{"formula": "orthorhombic Mn3La2Ge2Si4", "sg": "No. 63", "xc": "PBE", "lattice constant a [angstrom]": 5.687, "cell length b [angstrom]": 25.54, "unit-cell parameter c [angstrom]": 5.676}
{"formula": "monoclinic MnCuAs2O7", "sg": "No. 5", "xc": "PBE+U", "lattice constant a [angstrom]": 6.994, "cell length b [angstrom]": 8.672, "unit-cell parameter c [angstrom]": 4.919, "∠(a, c) of the conventional cell [deg]": 107.0}
{"formula": "AlTaO4", "sg": "Cmc21", "lab value": "AlTaO4 (alumotantite, Pbcn): density 7.47 g/cm³", "xc": "PBE", "lattice constant a [angstrom]": 3.629, "cell length b [angstrom]": 16.12, "unit-cell parameter c [angstrom]": 5.025, "density [g/cm^3]": 6.146, "average nearest-neighbor distance [angstrom]": 1.849}
{"formula": "monoclinic VNbTa2O10", "sg": "No. 6", "case": "at a pressure of 1.5 GPa", "xc": "r²SCAN", "lattice constant a [angstrom]": 3.907, "cell length b [angstrom]": 3.771, "unit-cell parameter c [angstrom]": 12.68, "density [g/cm^3]": 5.920, "average nearest-neighbor distance [angstrom]": 1.833, "minimum first-shell coordination distance d_min of O [angstrom]": 1.602}
{"formula": "hexagonal Mn12Gd2As3P4", "sg": "No. 174", "xc": "PBE+U", "lattice constant a [angstrom]": 9.679, "unit-cell parameter c [angstrom]": 3.561}
{"formula": "trigonal Ge2BiGaTe5", "sg": "No. 156", "xc": "r²SCAN+rVV10", "lattice constant a [angstrom]": 4.160, "unit-cell parameter c [angstrom]": 17.45, "density [g/cm^3]": 6.742, "average nearest-neighbor distance [angstrom]": 2.873}
{"formula": "tetragonal ordered Sn0.25Si0.25Ge0.5", "sg": "No. 115", "xc": "LDA", "lattice constant a [angstrom]": 4.077, "unit-cell parameter c [angstrom]": 5.789, "density [g/cm^3]": 5.039, "average nearest-neighbor distance [angstrom]": 2.462, "minimum first-shell coordination distance d_min of Ge [angstrom]": 2.422, "maximum first-shell bond length around germanium [angstrom]": 2.583}
{"formula": "tetragonal ZnSn4Se5", "sg": "No. 139", "case": "at a pressure of 2 GPa", "xc": "r²SCAN", "lattice constant a [angstrom]": 4.177, "unit-cell parameter c [angstrom]": 29.09, "density [g/cm^3]": 6.118, "average nearest-neighbor distance [angstrom]": 2.684, "minimum first-shell coordination distance d_min of Se [angstrom]": 2.490, "maximum first-shell bond length around selenium [angstrom]": 3.196}